When NpCdO4 in Cmmm is calculated with r2SCAN+U, the shear modulus G is 42 GPa and the E is 115 GPa.